| formula | case | theory | remark | result |
|---|---|---|---|---|
| interstitial hydrogen near the interfaces of SiO2 with the two polar faces of 4H-SiC (model 3) | 2.4 Å into the amorphous SiO2 from interface 2, the C face, (000-1), of 4H-SiC against SiO2, bonded to 1 O at charge +1, bonded to 1 O at charge -1, Fermi level at the VBM of 4H-SiC, against H2 molecules | HSE06 hybrid DFT | one site in one model; includes a wider rearrangement of the stack; its rebonding leaves an atom further out short of a bond; involves a charge that breaks a bond of the interface's own; the H stays a proton, with its electrons on the stack's own atoms; not checked against measurements | formation energy of the defect with charge q = 0 0.12 eV; formation energy of the defect with charge q = -1 2.06 eV |
| CCHC adsorbed on Ir(100) | - | optB88-vdW//rev-vdW-DF2 | the same calculation in rev-vdW-DF2 missed its lab check | ΔE_form (ref. CH4(g) and H2(g)) 3.87 eV |
| Hf(CpH)Cp adsorbed on Hf/N-terminated HfN(100) | - | rev-vdW-DF2 | this method missed its lab check | formation energy w.r.t. Hf(s) + CH4(g) + H2(g) 9.21 eV |
| a-In-Ga-Zn-O (In:Ga:Zn = 2:1:2) containing an O_i defect | at a site where it rests at charge 0 as a peroxide ion, with O bonded to Ga at 1.97 Å, In at 2.24 Å, and O bonded to Zn at 1.98 Å, Zn at 2.00 Å, Zn at 2.43 Å, Fermi level at the conduction band minimum, against ½O2 | HSE06 (relaxed in HSE06) | a learned potential made the glass; not checked against measurements, and a related check on crystals missed; one site in one model; a lower form exists | formation energy at charge -2 -0.91 eV |
| a-In-Ga-O (In:Ga = 1:1) containing an Cl_i defect | at a site where it rests at charge -1 as a chloride ion, with Cl bonded to In at 2.46 Å, In at 2.66 Å, Fermi level at the conduction band minimum, against ½Cl2 | DD-PBE0 | a learned potential made the glass; not checked against measurements; one site in one model | formation energy at charge -1 -0.42 eV |
| NH2(ads) on CO-precovered Ru(0001) with a CO areal density of 9.8 × 10^14 cm⁻² | 1.02 nm² cell | rev-vdW-DF2 | this method missed its lab check on clean surfaces | ΔE_form (ref. NH3(g) and H2(g)) -0.73 eV; ΔΔE_ads vs. clean surface (positive = weaker binding) 0.01 eV |
| SiCl2CH3 on the Ni/Si-terminated NiSi(010) surface (b < a < c setting) | - | rev-vdW-DF2 | this method missed its lab check | reaction energy of formation from gaseous CH4, SiH4, HCl and H2 -2.57 eV |
| Ti(cyclo[CCHCHCHCH])(CH3)2Cp adsorbed on Si/Ti-terminated C54-TiSi2(131) (axes a < b < c) | - | r2SCAN+rVV10//rev-vdW-DF2 | the same calculation in rev-vdW-DF2 missed its lab check; an adsorbate's ring lies on the surface, and has nearly left its metal | formation energy w.r.t. Ti(s) + CH4(g) + H2(g) 11.06 eV |